Computed values

According to DFT-r2SCAN, V3Te (Pm-3n) (wavelength: 790, thickness: 10) has a b* component in CIE L*a*b* color space of 0.0, a C* of 1, a planar-surface αs of 37 %, a visible light transmittance of a film 10 nm thick of 12 %, a width of the spectral range with hyperbolic behavior of 0.00 eV and a reflectance contrast between polarisations at 790 nm of 0 points.

At the DFT-r2SCAN level, Sn2CuZr (P4/nmm) (wavelength: 633, thickness: 10) shows a b* component in CIE L*a*b* color space of 0.0, a C* of 1, a planar-surface αs of 44 %, a visible light transmittance of a film 10 nm thick of 19 %, a width of the spectral range with hyperbolic behavior of 0.00 eV and a reflectance contrast between polarisations at 633 nm of 6 points.